DFT results

* Rh<sub>3</sub>Ir<sub>3</sub>Ti<sub>2</sub> (P-6m2, #187), Ti-site Ta (site 2 of 2), 1 in 6: GGA-PBEsol substitution energy 0.07 eV
* chalcopyrite CdGeP<sub>2</sub> (I-42d, #122), Ge-site Nb, 1 in 8: r²SCAN total magnetization of the cell 1 Bohr magnetons, largest atomic spin magnetic moment 0.558 Bohr magnetons